DFT results

## NiSi2 (Fm-3m), interstitial He, most stable site, He next to 8 Si and 6 Ni, He taken from He gas
PBEsol on rescaled r2SCAN geometries results
remark: not checked against measurements
solution energy (without zero-point energy): 1.50 eV
solution energy (with zero-point energy from r2SCAN): 1.63 eV

## NbC (Fm-3m, No. 225), Y atom occupying a Nb lattice site (YNb), chemical potentials bounded by the elemental phases or spontaneous vacancy formation, competing compounds not considered
DFT-r2SCAN results
remark: not checked against measurements
solution energy (Nb-rich, Y from bulk Y): -0.66 eV
solution energy (C-rich, Y from bulk Y): -0.73 eV

## WC (P-6m2, No. 187), Ga interstitial defect (Ga<sub>i</sub>)
optB86b-vdW on r2SCAN geometries results
remark: not checked against measurements
solution energy (against bulk Ga): 8.11 eV

## HfC (Fm-3m, No. 225), Ag atom occupying a C lattice site (AgC), chemical potentials bounded by the elemental phases or spontaneous vacancy formation, competing compounds not considered
optB86b-vdW on r2SCAN geometries results
remark: not checked against measurements
solution energy (Hf-rich, Ag from bulk Ag): 3.67 eV
solution energy (C-rich, Ag from bulk Ag): 5.09 eV

## Nb (Im-3m, No. 229), Mn interstitial defect (Mn<sub>i</sub>)
optB86b-vdW on r2SCAN geometries results
remark: not checked against measurements
solution energy (against bulk Mn): 2.45 eV

## Nb<sub>2</sub>N (P-31m, No. 162), Ca atom occupying a Nb lattice site (CaNb)
RPBE on r2SCAN geometries results
remark: not checked against measurements
solution energy (against bulk Ca and bulk Nb): 1.68 eV

## amorphous phase of GeSe, one He atom, most stable site in a single supercell, center 3.37 Å from the nearest unperturbed host atom, shortest guest–host distance d(He–Se) = 3.42 Å
rev-vdW-DF2 on r2SCAN+rVV10 geometries results
remark: not checked against measurements; a learned potential made the glass
solution energy (from the free gas, negative if bound): -0.03 eV

## IrSi (Pnma, No. 62), W atom occupying an Ir lattice site (WIr), chemical potentials bounded by the elemental phases or spontaneous vacancy formation, competing compounds not considered
RPBE on r2SCAN geometries results
remark: not checked against measurements
solution energy (Ir-rich, W from bulk W): 1.66 eV
solution energy (Si-rich, W from bulk W): 0.33 eV

## borosilicate glass (BSG) with 4 B atoms per 15 Si atoms (Si<sub>30</sub>B<sub>8</sub>O<sub>72</sub> cell), one N2 molecule, most stable site in a single supercell, center 3.22 Å from the nearest unperturbed host atom, shortest guest–host distance d(N–O) = 3.06 Å
r2SCAN on r2SCAN+rVV10 geometries results
remark: not checked against measurements; the glass is a bond-switching model
solution energy (from the free gas, negative if bound): -0.10 eV

## V<sub>2</sub>AlC (P6<sub>3</sub>/mmc, No. 194), Fe atom occupying a vanadium lattice site (Fe<sub>V</sub>)
DFT-r2SCAN results
remark: not checked against measurements
solution energy (against bulk Fe and bulk V): 1.58 eV

## RhSi (Pnma, No. 62), S interstitial defect (S<sub>i</sub>), lowest-energy site, S coordinated by 1 Si and 3 Rh, host Si pushed off lattice sites, S from H<sub>2</sub>S with H<sub>2</sub> released
DFT-r2SCAN results
remark: not checked against measurements
solution energy (without zero-point energy): 3.84 eV
solution energy (with zero-point energy): 3.79 eV

## Pd<sub>2</sub>Si (P-62m, No. 189), Al atom occupying a Pd lattice site (AlPd), lowest-energy inequivalent site, rich limits bounded by the elemental phases or spontaneous vacancy formation, competing compounds not considered
RPBE on r2SCAN geometries results
remark: not checked against measurements
solution energy (Pd-rich, Al from bulk Al): 0.37 eV
solution energy (Si-rich, Al from bulk Al): -0.62 eV

## Ru2Al3 (I4/mmm), Be on Ru's site, rich limits set by the pure elements or spontaneous vacancies, ignoring other compounds
DFT-r2SCAN results
remark: not checked against measurements
solution energy (Ru-rich, Be from bulk Be): 1.97 eV
solution energy (Al-rich, Be from bulk Be): 0.05 eV

## TiB<sub>2</sub> (P6/mmm, No. 191), F at a vacancy trap on the B sublattice, F adjacent to 3 Ti and 4 B, including the cost of creating the vacancy, HF as F source with H<sub>2</sub> as by-product, elemental reservoir for the removed B
RPBE on rescaled r2SCAN geometries results
remark: not checked against measurements
solution energy (without zero-point energy): 6.58 eV
solution energy (with zero-point energy from r2SCAN): 6.56 eV

## ZrB2 (P6/mmm), Os on Zr's site
PBEsol on r2SCAN geometries results
remark: not checked against measurements; may not be converged with the cell's size
solution energy (against bulk Os and bulk Zr): 5.16 eV

## WN (Pm-3m, No. 221), vanadium interstitial defect
PBEsol on r2SCAN geometries results
remark: not checked against measurements
solution energy (against bulk V): -1.75 eV